DFT results

Crystal, Case, Theory, Remark, Result
amorphous Ga-Zn oxide (Ga:Zn = 5:1), "O atom (bonded to 2 Ga and 1 Zn; 3.12 Å from the defect) at interstitial H (charge -1; as a hydroxyl; nearest metals Ga at 2.5 Å, Zn at 2.5 Å, Ga at 2.6 Å, Ga at 2.7 Å and Ga at 2.9 Å)", HSE06 on r2SCAN geometries, such values missed their lab check; a learned potential made the glass; metals trap two of the electrons, ¹⁷O quadrupolar coupling constant C_Q 6.30 MHz
amorphous Ga-Zn-O with Ga:Zn = 1:2, "O atom (bonded to 3 Zn; 3.07 Å from the defect) at interstitial H (charge -1; as H on metal; nearest metals Zn at 1.7 Å, Zn at 1.8 Å, Zn at 2.7 Å, Zn at 3.0 Å and Zn at 3.3 Å)", DFT-r2SCAN, such values missed their lab check; a learned potential made the glass; usually not the lowest form at this charge; includes a lasting rearrangement of the glass, ¹⁷O quadrupolar coupling constant C_Q 5.02 MHz; quadrupolar asymmetry 0.08
amorphous In-Ga-Zn oxide (In:Ga:Zn = 2:1:3), "O atom (bonded to 1 In, 1 Ga and 1 Zn; 3.09 Å from the defect) at an O vacancy holding one H (charge +1; as H on metal; the missing O was bonded to 1 Ga and 3 Zn; nearest metals Zn at 1.8 Å, Zn at 2.0 Å, Zn at 2.3 Å, Ga at 2.9 Å and Zn at 3.4 Å)", HSE06 on r2SCAN geometries, such values missed their lab check; a learned potential made the glass, ¹⁷O quadrupolar coupling constant C_Q 5.86 MHz
amorphous In-Zn-O with In:Zn = 2:1, "O atom (bonded to 3 In; 3.70 Å from the defect) at an O vacancy holding two H (charge 0; as two H on metals; the missing O was bonded to 4 In; nearest metals In at 1.9 Å, In at 2.1 Å, In at 2.4 Å, In at 2.6 Å and In at 3.4 Å)", LAK on r2SCAN geometries, such values missed their lab check; a learned potential made the glass, ¹⁷O quadrupolar coupling constant C_Q 3.30 MHz
a-In–Ga–Zn–O with cation ratio In:Ga:Zn = 1:4:1, "O atom (bonded to 3 Ga at 1.86 to 1.91 Å), no defects, quench #7", LAK on r2SCAN geometries, such values missed their lab check; a learned potential made the glass, ¹⁷O quadrupolar coupling constant C_Q 3.92 MHz
amorphous Ga-Zn oxide (Ga:Zn = 1:1), "O atom (bonded to 1 Ga and 3 Zn; 3.61 Å from the defect) at interstitial H (charge +1; as a hydroxyl; nearest metals Zn at 2.3 Å, Zn at 2.4 Å, Zn at 2.4 Å, Zn at 2.6 Å and Ga at 3.6 Å)", HSE06 on r2SCAN geometries, such values missed their lab check; a learned potential made the glass, ¹⁷O quadrupolar coupling constant C_Q 3.41 MHz
amorphous In-Zn-O with In:Zn = 5:1, "O atom (bonded to 3 In and 1 Zn; 3.12 Å from the defect) at interstitial H (charge -1; as a hydroxyl; nearest metals In at 2.6 Å, In at 2.7 Å, In at 2.7 Å, In at 3.0 Å and In at 3.1 Å)", HSE06 on r2SCAN geometries, "such values missed their lab check; a learned potential made the glass; it may ionize in a larger cell; metals trap two of the electrons, and in HSE06 such forms are almost never as stable as charge +1; includes a lasting rearrangement of the glass", ¹⁷O quadrupolar coupling constant C_Q 1.91 MHz
a-InGaZnO4 model prepared by cooling at 3 K/ps, "O atom (bonded to 3 In; 3.28 Å from the defect) at an O vacancy holding one H (charge -1; as H on metal; the missing O was bonded to 1 In, 1 Ga and 1 Zn; nearest metals Ga at 1.6 Å, In at 1.9 Å, Zn at 1.9 Å, Ga at 3.2 Å and In at 3.5 Å)", DFT-r2SCAN, "such values missed their lab check; a learned potential made the glass; metals trap two of the electrons, and in HSE06 such forms are almost never as stable as charge +1; includes a lasting rearrangement of the glass", ¹⁷O quadrupolar coupling constant C_Q 4.52 MHz; quadrupolar asymmetry 0.56
amorphous In-Zn oxide (In:Zn = 1:5), "O atom (bonded to 1 In and 3 Zn at 1.93 to 2.26 Å), defect-free, quenched sample 4", r2SCAN with semicore states, such values missed their lab check; a learned potential made the glass, ¹⁷O quadrupolar coupling constant C_Q -1.23 MHz
amorphous In-Zn oxide (In:Zn = 1:3), "O atom (bonded to 2 In and 2 Zn; 2.35 Å from the defect) at interstitial H (charge -1; as a hydroxyl; nearest metals Zn at 2.5 Å, In at 2.5 Å, Zn at 2.6 Å, In at 2.7 Å and Zn at 2.7 Å)", HSE06 on r2SCAN geometries, "such values missed their lab check; a learned potential made the glass; it may ionize in a larger cell; metals trap two of the electrons, and in HSE06 such forms are almost never as stable as charge +1; the sign means little, as η is near 1", ¹⁷O quadrupolar coupling constant C_Q -2.35 MHz
amorphous Ga-Zn-O with Ga:Zn = 2:1, "O atom (bonded to 2 Ga and 1 Zn at 1.81 to 1.95 Å), no defects, quench #6", LAK on r2SCAN geometries, such values missed their lab check; a learned potential made the glass, ¹⁷O quadrupolar coupling constant C_Q 5.10 MHz
a-In–Ga–Zn–O with cation ratio In:Ga:Zn = 1:3:6, "O atom (bonded to 1 Ga and 2 Zn; 3.22 Å from the defect) at interstitial H (charge +1; as a hydroxyl; nearest metals Ga at 2.5 Å, Zn at 2.6 Å, In at 3.0 Å, Zn at 3.0 Å and Zn at 3.1 Å)", DFT-r2SCAN, such values missed their lab check; a learned potential made the glass, ¹⁷O quadrupolar coupling constant C_Q -3.07 MHz; quadrupolar asymmetry 0.85
a-In–Ga–Zn–O with cation ratio In:Ga:Zn = 3:1:2, "O atom (bonded to 1 In, 1 Ga and 1 Zn; 3.61 Å from the defect) at an O vacancy (charge 0; the missing O was bonded to 3 In; nearest metals In at 1.9 Å, In at 1.9 Å, In at 2.3 Å, Zn at 3.5 Å and Zn at 3.5 Å)", DFT-r2SCAN, such values missed their lab check; a learned potential made the glass, ¹⁷O quadrupolar coupling constant C_Q 5.23 MHz; quadrupolar asymmetry 0.86
a-In–Ga–Zn–O with cation ratio In:Ga:Zn = 3:2:1, "O atom (bonded to 2 In, 1 Ga and 1 Zn; 3.07 Å from the defect) at an O vacancy (charge 0; the missing O was bonded to 1 In, 1 Ga and 1 Zn; nearest metals Zn at 2.1 Å, In at 2.3 Å, Ga at 2.5 Å, Ga at 2.6 Å and Zn at 3.2 Å)", HSE06 on r2SCAN geometries, such values missed their lab check; a learned potential made the glass, ¹⁷O quadrupolar coupling constant C_Q -2.88 MHz
a-In–Ga–Zn–O with cation ratio In:Ga:Zn = 1:3:2, "O atom (bonded to 1 In, 1 Ga and 2 Zn; 3.16 Å from the defect) at interstitial H (charge -1; as H on metal; nearest metals Ga at 1.6 Å, Zn at 1.8 Å, Ga at 3.1 Å, In at 3.2 Å and Ga at 3.3 Å)", HSE06 on r2SCAN geometries, such values missed their lab check; a learned potential made the glass; usually not the lowest form at this charge, ¹⁷O quadrupolar coupling constant C_Q -2.29 MHz
amorphous In-Ga-O with In:Ga = 1:2, "O atom (bonded to 1 In and 2 Ga; 3.35 Å from the defect) at an O vacancy (charge +2; the missing O was bonded to 3 Ga; nearest metals Ga at 2.0 Å, Ga at 2.1 Å, Ga at 2.2 Å, In at 3.2 Å and Ga at 3.7 Å)", HSE06 on r2SCAN geometries, such values missed their lab check; a learned potential made the glass; includes a lasting rearrangement of the glass, ¹⁷O quadrupolar coupling constant C_Q 4.77 MHz